DFT results

EAM (force field) gives AgCu2Al (space group Pm) (+1.2% uniaxial strain along [010]) an E(ε) − E(0) of 0.557 meV/atom and a σ_uniaxial (tensile > 0) of 0.992 GPa. MACE-MPA-0 (machine-learned potential) gives NiAs-type AlAs (+2% uniaxial strain along [0001], other dimensions held) an E(ε) − E(0) of 3.350 meV/atom and a σ_uniaxial (tensile > 0) of 2.854 GPa. MACE-MPA-0 (machine-learned potential) predicts that La6Al2NO (space group No. 225) (-1% biaxial strain in the (110) plane) has an E(ε) − E(0) of 1.938 meV/atom and a mean in-plane stress σ∥ (positive = tensile) of -1.217 GPa. PET-OMat-S+D3(BJ) (machine-learned potential) gives Na4K2I5Cl (space group No. 12) (+1.2% shear strain between [010] and [001]) an E(ε) − E(0) of 0.137 meV/atom and a shearing stress of 0.109 GPa. LDA gives Ba2MgS2Br2 (space group No. 139) (+3.6% biaxial strain in the (001) plane) an E(ε) − E(0) of 18.84 meV/atom and a mean in-plane stress σ∥ (positive = tensile) of 2.923 GPa. PBEsol gives the hafnium cobalt germanide HfCoGe (space group No. 62) (+2.4% biaxial strain in the (001) plane, other dimensions held) an E(ε) − E(0) of 19.45 meV/atom and a mean in-plane stress σ∥ (positive = tensile) of 8.372 GPa. rev-vdW-DF2 predicts that SiSe2 (space group No. 164) (-3% uniaxial strain along [11-20], other dimensions held) has an E(ε) − E(0) of 10.53 meV/atom and a σ_uniaxial (tensile > 0) of -5.302 GPa. r2SCAN gives the nickel cobalt silicide Ni6CoSi7 (space group No. 123) (-1.5% biaxial strain in the (100) plane) (remark: doubtful) an E(ε) − E(0) of 0.754 meV/atom. MACE-MPA-0 (machine-learned potential) predicts that the rhodium palladium nickel germanide RhPdNi2Ge2 (space group No. 99) (+1.5% uniaxial strain along [100]) has an E(ε) − E(0) of 0.579 meV/atom and a σ_uniaxial (tensile > 0) of 0.932 GPa. PET-OMat-S (machine-learned potential) gives Co4Ag3 intermetallic (space group No. 166) (+0.75% uniaxial strain along [11-20]) an E(ε) − E(0) of 0.336 meV/atom and a σ_uniaxial (tensile > 0) of 1.004 GPa. MACE-MPA-0 (machine-learned potential) predicts that the cadmium lead selenide CdPb4Se5 (space group No. 139) (+2% biaxial strain in the (110) plane) has an E(ε) − E(0) of 6.383 meV/atom and a mean in-plane stress σ∥ (positive = tensile) of 1.603 GPa. MACE-MPA-0 (machine-learned potential) gives L12 Fe3Ga (space group Pm-3m) (-1.5% uniaxial strain along [111]) an E(ε) − E(0) of 2.079 meV/atom and a σ_uniaxial (tensile > 0) of -3.654 GPa. PBEsol gives ilmenite-type ZnGeO3 (+4.5% shear strain between [1-100] and [0001]) an E(ε) − E(0) of 1.837 meV/atom and a shearing stress of 1.300 GPa. MACE-MPA-0 (machine-learned potential) predicts that RuIn3 (space group P42/mnm) (-1.6% uniaxial strain along [100]) has an E(ε) − E(0) of 2.128 meV/atom and a σ_uniaxial (tensile > 0) of -1.850 GPa. PET-MAD-S 1.6 (machine-learned potential) predicts that AuAg8 intermetallic (space group No. 139) (+1.5% biaxial strain in the (001) plane) has an E(ε) − E(0) of 1.881 meV/atom and a mean in-plane stress σ∥ (positive = tensile) of 1.081 GPa. SevenNet-0 (machine-learned potential) predicts that the copper niobium oxide CuNbO3 (space group No. 12) (+1.5% uniaxial strain along [100]) has an E(ε) − E(0) of 0.533 meV/atom and a σ_uniaxial (tensile > 0) of 0.783 GPa. r2SCAN predicts that MoWO6 (space group P4mm) (-2% biaxial strain in the (001) plane) has an E(ε) − E(0) of 14.29 meV/atom and a mean in-plane stress σ∥ (positive = tensile) of -7.779 GPa. r2SCAN gives the titanium hafnium carbide Ti3HfC4 (space group No. 65) (-3% biaxial strain in the (001) plane, other dimensions held) (remark: doubtful) an E(ε) − E(0) of 41.79 meV/atom. r²SCAN+rVV10 gives Sn3HfSSe7 (space group No. 8) (-0.5% uniaxial strain along [010]) an E(ε) − E(0) of 0.227 meV/atom and a σ_uniaxial (tensile > 0) of -0.571 GPa. r2SCAN predicts that chalcopyrite CuInTe2 (-2% biaxial strain in the (001) plane) has an E(ε) − E(0) of 4.958 meV/atom and a mean in-plane stress σ∥ (positive = tensile) of -1.299 GPa. MACE-MPA-0 (machine-learned potential) gives Hf5Mn4Cu intermetallic (space group No. 123) (-1.2% uniaxial strain along [110]) an E(ε) − E(0) of 1.277 meV/atom and a σ_uniaxial (tensile > 0) of -2.098 GPa. PBEsol gives Y2Cu2In intermetallic (space group No. 127) (+2.4% uniaxial strain along [110]) (remark: doubtful) an E(ε) − E(0) of 2.799 meV/atom. SevenNet-l3i5 (machine-learned potential) gives the cobalt zinc silicide Co4ZnSi3 (space group No. 146) (-2.4% biaxial strain in the (0001) plane, other dimensions held) an E(ε) − E(0) of 19.97 meV/atom and a mean in-plane stress σ∥ (positive = tensile) of -12.48 GPa. r2SCAN gives the strontium tantalum oxide Sr2Ta2O7 (space group No. 36) (+1% biaxial strain in the (001) plane) an E(ε) − E(0) of 2.279 meV/atom and a mean in-plane stress σ∥ (positive = tensile) of 2.833 GPa. PET-MAD-S 1.6+D3(BJ) (machine-learned potential) predicts that the magnesium zinc telluride MgZnTe2 (space group No. 31) (+3% uniaxial strain along [100], other dimensions held) has an E(ε) − E(0) of 5.626 meV/atom and a σ_uniaxial (tensile > 0) of 1.936 GPa. PBEsol+D3(BJ) gives SiC2N4 (space group No. 224) (+3% biaxial strain in the (001) plane, other dimensions held) an E(ε) − E(0) of 23.64 meV/atom and a mean in-plane stress σ∥ (positive = tensile) of 5.873 GPa. r2SCAN predicts that the strontium magnesium phosphide SrMg5P4 (space group No. 164) (+1.5% shear strain between [11-20] and [0001]) has an E(ε) − E(0) of 0.561 meV/atom and a shearing stress of 0.565 GPa. PET-MAD-S 1.6 (machine-learned potential) gives ScCuPb intermetallic (space group No. 189) (+0.8% biaxial strain in the (10-10) plane) an E(ε) − E(0) of 1.066 meV/atom and a mean in-plane stress σ∥ (positive = tensile) of 1.121 GPa. PET-MAD-S 1.6 (machine-learned potential) gives triclinic Ag2Mo2O7 (-2% biaxial strain in the (100) plane) an E(ε) − E(0) of 2.704 meV/atom and a mean in-plane stress σ∥ (positive = tensile) of -1.639 GPa. r2SCAN gives CdZn2STe2 (space group No. 21) (-2% biaxial strain in the (001) plane) an E(ε) − E(0) of 5.650 meV/atom and a mean in-plane stress σ∥ (positive = tensile) of -1.878 GPa. PET-OMat-S (machine-learned potential) gives the cesium mercury telluride Cs2Hg2Te3 (space group No. 12) (+3% shear strain between [100] and [010]) an E(ε) − E(0) of 0.762 meV/atom and a shearing stress of 0.182 GPa. PET-MAD-S 1.6 (machine-learned potential) predicts that KSeO4 (space group No. 2) (+2.25% uniaxial strain along [100]) has an E(ε) − E(0) of 0.429 meV/atom and a σ_uniaxial (tensile > 0) of 0.360 GPa.